First-principles data

AgCuOS (P21/m) was studied in DFT (r2SCAN), where its N(E_F) equals 0.54 per eV per atom.